| compound | case | method | remark | shortest C-Co distance from the solute [Å] | shortest C-Si distance from the solute [Å] | Bader charge of the C solute [e] | Voronoi volume of the C solute [Å³] |
|---|---|---|---|---|---|---|---|
| C substituting for Si at the coincidence interface of Si-terminated CoSi2(111) with Si-terminated 3C-SiC(111) | most stable site, one solute atom per 1.10 nm², matched at 9:13 surface cells, rotated by 13.9°, SiC strained by 1.5% and 1.5% | r2SCAN | an idealized interface, with no sites tried inside the SiC | 1.88 | 1.95 | -1.64 | 9.9 |